DFT results

formula, space group, system, theory, remark, result
P-6m2 TaN(10-11) on I-42d CdSiAs2(110), -, -, r2SCAN+rVV10, this method failed a lab check: work of separation, work of separation 2.79 J/m^2
cubic LuPd(110)/silica(100) (P4_12_12) stack, -, -, r2SCAN+rVV10 with HSE06 band edges, this method failed a lab check: a barrier's change between two metals on one substrate, electron barrier height 2.57 eV; hole barrier height 4.98 eV
PtSSe on HfS2, -, -, HSE06 with r2SCAN's spin-orbit shift, -, theoretical band gap Eg of the bottom layer 2.01 eV; theoretical band gap Eg of the top layer 2.11 eV
"film of tetragonal bismuth oxybromide (001) on cubic gallium arsenide (110), fit 2", -, -, r2SCAN+rVV10, -, work of separation 0.242 J/m^2; shortest nearest-neighbor distance across the interface 3.38 Å; interfacial dipole shift -0.145 eV
Pm-3n Nb3Sn(110) on P-6m2 TaN(10-10), -, -, r2SCAN+rVV10, -, work of separation 3.67 J/m^2; shortest nearest-neighbor distance across the interface 2.00 Å; contact potential -1.74 eV
Sr3PtSn3, Imm2, -, DFT (r2SCAN), -, density 6.00 g/cm³; E_hull (compound itself excluded from the hull) 52 meV per atom; cohesive energy 3.78 eV atom⁻¹; DOS at EF 0.48 per eV per atom
film of fcc palladium(111) on trigonal MgO2H2(0001), -, -, r2SCAN+rVV10, this method failed a lab check: work of separation, work of separation 0.560 J/m^2
cubic calcium(110)/cubic SiGe(110) stack, -, -, r2SCAN+rVV10 with HSE06 band edges, this method failed a lab check: a barrier's change between two metals on one substrate, electron barrier height 0.522 eV; hole barrier height 0.486 eV
1L-titanium nitride bromide/1L-CdPSe3, -, -, HSE06 with r2SCAN's spin-orbit shift, -, theoretical band gap Eg of the bottom layer 2.37 eV; theoretical band gap Eg of the top layer 1.60 eV
1L-Bi2Te2S/1L-gallium(II) sulfide, -, -, r2SCAN+rVV10, -, binding energy Eb 13.1 meV/Å²; d_int 3.57 Å; dipole-induced potential step at the interface 0.0332 eV
film of monoclinic niobium diarsenide (001) on cubic ZrIr3(110), -, -, r2SCAN+rVV10, -, work of separation 4.50 J/m^2; shortest nearest-neighbor distance across the interface 2.39 Å; contact potential -0.752 eV
film of rock-salt magnesium oxide (100) on tetragonal tin dioxide (110), -, -, r2SCAN+rVV10, -, work of separation 1.16 J/m^2; shortest nearest-neighbor distance across the interface 1.98 Å; interfacial dipole shift -1.93 eV
hexagonal Ti2AlC(0001)/trirutile magnesium tantalate (101) stack, -, -, r2SCAN+rVV10 with HSE06 band edges, this method failed a lab check: a barrier's change between two metals on one substrate, electron barrier height 0.310 eV; hole barrier height 4.13 eV
trigonal platinum diselenide (0001)/enargite-type copper selenophosphate (010) stack, -, -, r2SCAN+rVV10 with HSE06 band edges, this method failed a lab check: a barrier's change between two metals on one substrate, electron barrier height 0.581 eV; hole barrier height 0.491 eV
BiAsO4, P21/c, partner: Pt(111), "a learned potential, on a structure that it relaxed and DFT didn't", -, "ML force field W_adh for the interface with Pt(111) (MLFF-optimised structure, not re-optimised by DFT) 0.80 J/m^2; Wad/W_coh with Pt(111) (MLIP energies and geometry, not DFT-relaxed) 0.18; specific interfacial energy with the (111) face of platinum from an ML force field (geometry optimised by the force field rather than DFT) 1.95 J/m^2"
P21/m TaSe3(001) on F-43m AlP(110), -, -, r2SCAN+rVV10, -, shortest nearest-neighbor distance across the interface 2.33 Å; interfacial dipole shift 0.885 eV
Si0.6Sc0.4O1.8/4H-SiC stack, -, -, DFT (r2SCAN), a learned potential made the glass, density ρ of the insulating film 2.68 g/cm³; optical permittivity of the dielectric 2.72
Y3ThN4, Cmmm, -, DFT (r2SCAN), -, density 7.48 g/cm³; E_hull (compound itself excluded from the hull) 13 meV per atom; cohesive energy 6.58 eV atom⁻¹; DOS at EF 0.17 per eV per atom
"film of orthorhombic strontium pyroniobate (010) on cubic platinum diphosphide (100), fit 2", -, -, r2SCAN+rVV10, -, work of separation 0.543 J/m^2; shortest nearest-neighbor distance across the interface 1.66 Å; interfacial dipole shift -1.16 eV
Rh3Si deposited on hafnium oxide, -, -, DFT (r2SCAN), a learned potential made the glass, vacuum work function of the separated metal slab 4.59 eV; unrelaxed work of adhesion 1.56 J/m^2
boron arsenide (110) contacted by zinc, -, -, DFT (r2SCAN), -, interface energy 1.01 J/m^2
C2/m CuAl(10-1) on P63/mmc Ti2AlN(0001), -, -, r2SCAN+rVV10, -, work of separation 3.93 J/m^2; shortest nearest-neighbor distance across the interface 2.47 Å; contact potential -0.473 eV
1L-magnesium iodide/1L-tin disulfide, -, -, HSE06 with r2SCAN's spin-orbit shift, -, theoretical band gap Eg of the bottom layer 2.46 eV; theoretical band gap Eg of the top layer 4.25 eV
monoclinic arsenic telluride (100) with a TiSi2-type RuAl2(101) overlayer, -, -, r2SCAN+rVV10 with HSE06 band edges, -, valence band discontinuity ΔEv (positive if higher in the film) 0.593 eV; conduction band discontinuity ΔEc (positive if higher in the film) 0.521 eV
IrPt deposited on hafnium oxide, -, -, DFT (r2SCAN), a learned potential made the glass, vacuum work function of the separated metal slab 5.28 eV; unrelaxed work of adhesion 1.60 J/m^2
Fm-3m Cu(110) on Pm-3m CsBr(110), -, -, r2SCAN+rVV10 with HSE06 band edges, this method failed a lab check: a barrier's change between two metals on one substrate, electron barrier height 2.09 eV; hole barrier height 3.48 eV
"P63/mmc Mg(0001) on I-42d ZnGeP2(100), fit 3", -, -, r2SCAN+rVV10, -, shortest nearest-neighbor distance across the interface 2.44 Å; interfacial dipole shift -0.930 eV
niobium carbide (100)/1L gallium(II) sulfide junction, -, -, r2SCAN+rVV10, -, rigid work of separation 0.633 J/m^2; interlayer spacing at the contact 2.86 Å; WF of the contact 3.68 eV; shift of the vacuum level caused by the 2D overlayer 0.200 eV
film of cubic Mg3NF3(100) on cubic germanium(100), -, -, r2SCAN+rVV10, -, shortest nearest-neighbor distance across the interface 2.26 Å; interfacial dipole shift -2.65 eV
"Pnma Cs2S(001) on I-42d AgGaS2(101), fit 2", -, -, r2SCAN+rVV10 with HSE06 band edges, -, valence band discontinuity ΔEv (positive if higher in the film) 0.630 eV; conduction band discontinuity ΔEc (positive if higher in the film) 1.58 eV
"Fm-3m Ag(111) on Fm-3m Rb2PtCl6(111), fit 3", -, -, r2SCAN+rVV10, this method failed a lab check: work of separation, work of separation 0.640 J/m^2
TaNbO4, C2/m, -, DFT (r2SCAN), -, density 6.90 g/cm³; E_hull (compound itself excluded from the hull) 58 meV per atom; cohesive energy 7.11 eV atom⁻¹